DFT results

We ran r2SCAN+rVV10 on the ligand transfer F* + SiHCl(CH3)2 → Cl* + SiHF(CH3)2, which hands Cl to a top Mg atom (originally bonded to 5 F) on MgF2(110) (lateral cell area of 1.58 nm²) (remark: the ligand ends on another atom) and found that its Cl-Mg distance in the product between the atoms that were meant to bond is 3.79 Å.